First-principles data

formula; space group; functional; result
RhIrSb6; C2/m; r²SCAN+rVV10; "nearest-neighbour Ir–Sb distance 2.62 Å; nearest-neighbour Rh–Sb distance 2.62 Å"
LiC5H3O2N4·2H2O; P1, no. 1; r²SCAN+rVV10; "nearest-neighbour O–H distance 0.98 Å; nearest-neighbour N–H distance 1.03 Å; nearest-neighbour C–H distance 1.08 Å; nearest-neighbour C–O distance 1.25 Å; nearest-neighbour C–N distance 1.31 Å; nearest-neighbour Li–O distance 1.88 Å"
MgCPH6Cl3; P1, no. 1; r²SCAN+rVV10; "nearest-neighbour C–H distance 1.09 Å; nearest-neighbour P–H distance 1.39 Å; nearest-neighbour H–Cl distance 2.35 Å; nearest-neighbour Mg–Cl distance 2.48 Å"
C8H6Br4; P21/c; r²SCAN+rVV10; "nearest-neighbour C–H distance 1.08 Å; d_NN(C–C) 1.38 Å; nearest-neighbour C–Br distance 1.90 Å"
Sr2Au3Zn4Al; P-4m2; r²SCAN; "nearest-neighbour Au–Zn distance 2.61 Å; nearest-neighbour Zn–Al distance 2.62 Å; nearest-neighbour Sr–Au distance 3.31 Å"
barium copper rhenium oxide (Ba4CuRe2O12); C2/m, no. 12; r²SCAN; "nearest-neighbour Re–O distance 1.81 Å; nearest-neighbour Cu–O distance 2.01 Å; nearest-neighbour Ba–O distance 2.70 Å"
PrNdCl6; P-6; r²SCAN+rVV10; "nearest-neighbour Nd–Cl distance 2.90 Å; nearest-neighbour Pr–Cl distance 2.91 Å"
MnH2I5; P1, no. 1; r²SCAN+U+rVV10; "nearest-neighbour H–I distance 1.72 Å; nearest-neighbour Mn–I distance 2.74 Å"
V-Pd-Zn compound V2Pd9Zn; P4/mmm, no. 123; r²SCAN; "nearest-neighbour V–Pd distance 2.67 Å; d_NN(Pd–Pd) 2.73 Å; nearest-neighbour Pd–Zn distance 2.73 Å"
La-Ag-Zn compound LaAg2Zn10; Fmmm, no. 69; r²SCAN; "d_NN(Zn–Zn) 2.57 Å; d_NN(Ag–Ag) 2.62 Å; nearest-neighbour La–Zn distance 3.24 Å"
Y-Co-Zn compound Y2CoZn; Amm2, no. 38; r²SCAN; "nearest-neighbour Co–Zn distance 2.61 Å; nearest-neighbour Y–Zn distance 2.90 Å; nearest-neighbour Y–Co distance 2.92 Å"
potassium yttrium rhodium oxide (K3Y3RhO8); R-3m, no. 166; r²SCAN; "nearest-neighbour Rh–O distance 2.08 Å; nearest-neighbour Y–O distance 2.25 Å; nearest-neighbour K–O distance 2.75 Å"
thallium bismuth protactinium telluride (Tl3Bi3PaTe8); R-3m, no. 166; r²SCAN+rVV10; "nearest-neighbour Pa–Te distance 3.12 Å; nearest-neighbour Bi–Te distance 3.14 Å; nearest-neighbour Tl–Te distance 3.37 Å"
Sc-Ti-Co compound ScTi5Co6; Immm, no. 71; r²SCAN; "nearest-neighbour Ti–Co distance 2.54 Å; nearest-neighbour Sc–Co distance 2.65 Å"
FeC6O4Cl2·3H2O; C2/c; r²SCAN+U+rVV10; "nearest-neighbour H–O distance 0.97 Å; nearest-neighbour C–O distance 1.26 Å; d_NN(C–C) 1.39 Å; nearest-neighbour C–Cl distance 1.73 Å; nearest-neighbour Fe–O distance 2.08 Å"
SrCaCr(PO4)2; P-1; r²SCAN+U; "nearest-neighbour P–O distance 1.51 Å; nearest-neighbour Cr–O distance 1.99 Å; nearest-neighbour Ca–O distance 2.33 Å; nearest-neighbour Sr–O distance 2.50 Å"